DFT results

With PW91, we obtain for HgCdTe2 (P4/mmm) a mean density of states in a window of roughly ±0.4 eV centred on E_F of 0.414 states/eV per atom.